| Crystal | Space group | Case | Theory | Remark | Result |
|---|---|---|---|---|---|
| TiTeSe₂S₂ | #2 | +1.2% (100) biaxial strain | DFT-LDA | - | density of states N(E) averaged over approximately E_F ± 0.4 eV 0.323 states/eV per atom; ΔE vs. the undeformed cell 1.818 meV/atom; average in-plane stress (σ_xx + σ_yy)/2 (tensile > 0) 1.088 GPa |
| Co₂RuScC | #123 | - | PBEsol+SOC | - | density of states N(E) averaged over approximately E_F ± 0.4 eV 0.581 states/eV per atom; highest spin moment of any atom 0.530 μB; magnitude of the largest atomic orbital magnetic moment 0.008 μB |
| Ga4AlP2Bi3 | Cm | - | HSE12s | - | density of states N(E) averaged over approximately E_F ± 0.4 eV 0.022 states/eV per atom |
| HgTi | #123 | - | hybrid DFT (HSE06) | doubtful: the cells may be in different spin or electronic states, so their differences needn't come from the stated change | density of states N(E) averaged over approximately E_F ± 0.4 eV 0.477 states/eV per atom |